| crystal | space group | system | theory | computed minimum direct band gap [eV] |
|---|---|---|---|---|
| Mg₂CdZn₃O₆ | P3m1 | -1.6% biaxial strain parallel to (10-10) | DFT-r2SCAN | 1.991 |
| RbK₂P | Fm-3m | - | DFT-HSE06 | 1.654 |